Calculated properties

LDA predicts that CdMgS3Zn [#160] (+2% uniaxial strain along [11-20]) has a calculated minimum direct energy gap of 1.494 eV.

PET-OMat-S (machine-learned potential) predicts that LaTiAlGe2 [I-4m2] has a heat of formation of -0.62 eV per atom.

r²SCAN predicts that Pt3Au6ZnHg2 [Cmm2] (-1% biaxial strain in the (100) plane) has a density of states N(E) averaged over approximately EF ± 0.4 eV of 0.294 states/eV per atom and a half-trace of the in-plane stress tensor (compression negative) of -1.066 GPa.

r²SCAN predicts that AlGaN5Sc3 [#160] (+1.5% uniaxial strain along [0001]) has a minimum optical phonon frequency ω_min at the Γ point (imaginary modes negative) of 61.32 cm⁻¹, a mean electronic dielectric constant ε∞ of 5.848, a n_avg (long-wavelength limit, mean over directions) of 2.418 and a birefringence (ne − no) of -0.062.

HSE predicts that Ga3Al4Sb7 [I-4m2] has an electron effective mass of 0.10 m0.

r²SCAN+D3(BJ) gives NbPdS4Se2Ta [#8] a density of states N(E) averaged over approximately EF ± 0.4 eV of 0.152 states/eV per atom, a Γ-point frequency of the computational cell's topmost phonon branch of 381.7 cm⁻¹ and an energy of mixing ΔE_mix (reference states: PdTa2S4Se2 and PdNb2S4Se2, both in space group C2/m) of -0.124 meV atom⁻¹.

GGA-PBEsol predicts that Al5NbRh4 [#123] has a density of states N(E) averaged over approximately EF ± 0.2 eV of 0.308 states/eV per atom, a Hill shear modulus of 102.4 GPa, an E_Hill of 261.6 GPa, a C11 of 336.6 GPa, a C12 of 120.2 GPa and a C13 of 144.3 GPa.

GGA-PBEsol predicts that CsNaZn2Sb2 [P-3m1] has a bulk modulus K of 27 GPa.

MACE-MPA-0 (machine-learned potential) predicts that O8Sc3Y [#8] has a bulk modulus K of 168 GPa.

HSE12 gives rhombohedral Bi [#166] (+0.8% biaxial strain in the (11-20) plane) a density of states N(E) averaged over approximately EF ± 0.2 eV of 0.038 states/eV per atom.

PBEsol+DMFT gives CrGaNb2O8 [C2/m] a largest local d moment surviving at long times in the paramagnet of 2.921 μB and a max. instantaneous d moment of 3.062 μB.

r²SCAN gives YSbV2O8 [I-4m2] an electron effective mass of 1.55 m0.